| Formula | Case | Theory | Result |
|---|---|---|---|
| gas-phase reaction NH3 + Si(O)(OSiH3)2 → Si(OH)(NH2)(OSiH3)2 | second reactant: a molecular model of a silanone, which is an Si=O; surface modeled: silica | ωB97X-D3(BJ) | d(H-N) for the reacting bond of reactant 1 1.01 Å; Mayer bond order in reactant 1 of the H–N bond involved in the reaction 1.00 |
| product complex of the gas-phase silylation Mo((CH3)3CN)2(N(CH3)2)2 + SiH4 → Mo((CH3)3CN)2(N(CH3)2)(SiH3) + HN(CH3)2 | in the singlet electronic state | ωB97X-D3(BJ) | H–N distance (bond formed in the reaction) 1.01 Å; Mayer bond order of the new H–N bond made by the reaction 0.94 |
| the reactant complex of the gas-phase reaction Hf(N(CH3)2)3Cp + SiH3NHSiH3 → Hf(N(SiH3)2)(N(CH3)2)2Cp + HN(CH3)2 | singlet; second reactant: a molecular model of an imide bridge; surface modeled: silicon nitride | ωB97X-D3(BJ) | H–N distance (bond formed in the reaction) 2.04 Å; Mayer bond order of the new H–N bond made by the reaction 0.06 |
| gas-phase reaction HN(CH3)2 + cyclo[NHSiH2NHSiH2] → CH3N(CH3)SiH2NHSiH2NH2 | second reactant: a molecular model of a silazane ring of two Si; surface modeled: silicon nitride | ωB97X-D3(BJ) | d(H-N) for the reacting bond of reactant 1 1.01 Å; Mayer bond order in reactant 1 of the H–N bond involved in the reaction 0.98 |